HgPdSe2 (C2/m) | optB86b-vdW | density 8.27 g/cm³ | energy above competing phases 49 meV/atom
Os2MnB2 (P4/mbm, tetragonal) | DFT (r2SCAN) | density 14.37 g/cm³ | energy above competing phases 225 meV/atom | cohesive energy 6.44 eV/atom | states at Fermi level 0.39 per eV per atom
LuCsO2 (P4/nmm, tetragonal) | r2SCAN+rVV10 | density 6.91 g/cm³ | energy above competing phases 50 meV/atom | cohesive energy 5.67 eV/atom; vs measured: LuCsO2 (phase not stated): density = 7.8 g/cm³
MnLi4O2F3 (C2/m, monoclinic) | DFT (r2SCAN) | density 3.36 g/cm³ | energy above competing phases 15 meV/atom | cohesive energy 4.55 eV/atom
BiSnCs (Pnma, orthorhombic) | DFT (PBE) | density 5.65 g/cm³ | energy above competing phases 2 meV/atom | cohesive energy 2.43 eV/atom | states at Fermi level 0.15 per eV per atom
Sn2Cd (P6/mmm, hexagonal) | DFT (r2SCAN) | density 7.27 g/cm³ | energy above competing phases 138 meV/atom | cohesive energy 2.39 eV/atom | states at Fermi level 0.52 per eV per atom
SnCaSr2S4 (P2/m, monoclinic) | DFT (r2SCAN) | density 3.70 g/cm³ | energy above competing phases 58 meV/atom | cohesive energy 4.51 eV/atom
Bi4O4TeCl (Cmmm, orthorhombic) | r2SCAN+rVV10 | density 8.99 g/cm³ | energy above competing phases 89 meV/atom | cohesive energy 3.64 eV/atom | states at Fermi level 0.22 per eV per atom